r2SCAN meta-GGA run on monoclinic CrHfCN (#14) finished: ρ_calc = 9.826 g cm⁻³, average nearest-neighbour interatomic distance = 2.147 Å, unit-cell edge length a = 5.410 Å, unit-cell edge length b = 6.278 Å, cell parameter along the c axis = 5.396 Å, lattice parameter β (conventional cell) = 108.9 °
GGA-PBEsol run on NaTbO2 (R-3m) finished: E_form = -2.8 eV/atom
DFT-LDA run on tetragonal NbGeO4 (#82), fixed VGeO4 cell finished: electronic DOS in a window of about ±0.2 eV centered on the Fermi energy = 0.414 states/eV per atom
GGA-PBEsol run on ZrNi4Sb (F-43m) finished: unit-cell edge length a = 6.849 Å, ρ_calc = 9.257 g cm⁻³, average nearest-neighbour interatomic distance = 2.553 Å, shortest center-to-vertex distance in the Sb coordination polyhedron = 2.841 Å, distance from antimony to the furthest atom in its first coordination sphere = 2.966 Å
GGA-PBEsol run on orthorhombic ScFeC2 (#38) finished: unit-cell edge length a = 3.190 Å, unit-cell edge length b = 4.460 Å, cell parameter along the c axis = 5.776 Å, ρ_calc = 5.045 g cm⁻³, average nearest-neighbour interatomic distance = 1.774 Å, shortest center-to-vertex distance in the Sc coordination polyhedron = 2.434 Å
HISS run on triclinic C18H12N6NiS4 (#2) finished: calculated Eg^dir = 2.433 eV
r2SCAN+D3(BJ) run on monoclinic WReS2Te2 (#8), under 6 GPa finished: V/N = 20 A^3/atom
N12 run on tetragonal Mn2Cu9Sb (#123) finished: magnetic moment = 0.6 μ_B/atom